DFT results

PBE0-D3(BJ)/SMD//B3LYP-D4 with 12 explicit outer waters run on reaction [NbO(OH)4(H2O)]⁻ + H2O2 ⇌ [NbO(O2)(OH)2(H2O)2]⁻ + H2O in aqueous solution, ligand, in any protonation state: peroxide (remark: not checked against measurements, and ωB97M-V/SMD's mean absolute error on binding constants is 1.8 log units) finished: logarithm of the equilibrium constant (log_10 K) at 25 °C = 7.2
r2SCAN-D4/SMD//B3LYP-D4 with no outer waters run on substitution step from [TaF2(OH)3(H2O)] + HF to [TaF3(OH)2(H2O)] + H2O in water (remark: not checked against measurements, and ωB97M-V/SMD's mean absolute error on binding constants is 8.1 log units) finished: logarithm of the equilibrium constant (log_10 K) at 25 °C = 6.5